Calculated properties

We ran DFT-r2SCAN on the monoclinic Ag2GeS3 (010) surface in No. 9 (film thickness 18.1 Å) and found that its IP is 5.99 eV.

We ran DFT-HSE06 on a neutral H interstitial in CaAu6Zn6 in P6/mmm (39-atom cell) and found that its mean density of states in a window of roughly ±0.4 eV centred on EF is 0.271 states/eV per atom.

When ceria (ceric oxide) is calculated with PBEsol+SOC, the theoretical largest energy gap near the Fermi level is 1.870 eV and the theoretical E_gap (HOMO-LUMO) is 1.870 eV. In experiments on it, the band gap is 3.2 eV (cubic).

We ran DFT-HSE06 on the (100) surface of VPt7 in I4/mmm (9.7 Å film) and found that its magnetization M is 0.15 μB/atom.

We ran HSE12 on tetragonal TiNb2Ga4 in No. 139 and found that its mean density of states in a window of roughly ±0.4 eV centred on EF is 0.232 states/eV per atom.

We ran DFT-r2SCAN on the orthorhombic Ni3Al2 (100) surface in No. 43 (film thickness 4.2 Å) and found that its vacuum work function is 4.75 eV.

We ran DFT-PBEsol on Ga-site In (next to 2 Co and 3 Ga) in tetragonal LaCoGa6 in No. 123 (1 out of 24) and found that its energy of substitution is 0.50 eV.

When Ca6HfSe6S2 in I4/mmm is calculated with LAK (remark: doubtful: it includes the strain energy of another functional's geometry), the ΔE_mix vs. Fm-3m Ca6HfS8 and Fm-3m Ca6HfSe8 is 10.31 meV atom⁻¹.

We ran r²SCAN+D4 on S-site I (next to 2 Ac, 1 La and 3 Rb) in monoclinic Rb2AcLaS4 in No. 10 (1 out of 16) and found that its energy of substitution is 1.86 eV.

We ran DFT-r2SCAN on the monoclinic MgHg2SeTe2 (010) surface in No. 8 (film thickness 6.8 Å) and found that its conduction band minimum below the vacuum level is 3.91 eV.

When the neutral S vacancy (next to 3 Mg and 3 Pb) in trigonal MgPb2S2Se in No. 156 (24-atom supercell, referenced to the pure elements) is calculated with BLYP (remark: doubtful: it includes the strain energy of another functional's geometry), the defect formation enthalpy ΔHf is 2.32 eV.

We ran DFT-HSE06 on Cu-site Li (site 1 of 2) in hexagonal Cu6InGa in No. 187 (1 out of 36) (remark: doubtful: it includes the strain energy of another functional's geometry) and found that its energy of substitution is -0.31 eV.

When the monoclinic InAuZrTe3 (010) surface in No. 11 (film thickness 8.1 Å) is calculated with DFT-HSE06, the IP is 5.25 eV.

When the rhombohedral CrIr2Pd (11-20) surface in No. 166 (film thickness 5.4 Å) is calculated with PET-OMat-S (machine-learned potential), the surface formation energy is 2.48 J/m^2.

When hexagonal TaNbCo4 in No. 187 is calculated with DFT-r2SCAN, the unit-cell parameter a is 4.785 Å and the unit-cell parameter c is 7.863 Å.

We ran DFT-r2SCAN on In-site Rh in indium orthovanadate-V (1 out of 4) (remark: doubtful) and found that its energy of substitution is 2.68 eV.